Computed values

Task: estimate the DD-PBE0 result for Al2GaP3 [Cc] (under uniaxial strain of -2% in the [100] direction).
Answer: theoretical smallest direct gap 2.480 eV

Task: estimate the DFT (PBEsol) result for Sr2CuSb [Fm-3m] (on the lattice of Sr2AuSb).
Answer: theoretical smallest direct gap 0.436 eV

Q: What does DFT-LDA give for C2H6Zn [P21/c] (under 2 GPa pressure)?
A: The theoretical smallest direct gap is 4.349 eV.

Task: estimate the HSE06 hybrid DFT result for CaH2 [Fm-3m] ((001) in-plane biaxial strain of +0.5%).
Answer: theoretical smallest direct gap 4.176 eV, energy relative to the unstrained cell 0.268 meV/atom and mean in-plane stress, positive in tension 0.551 GPa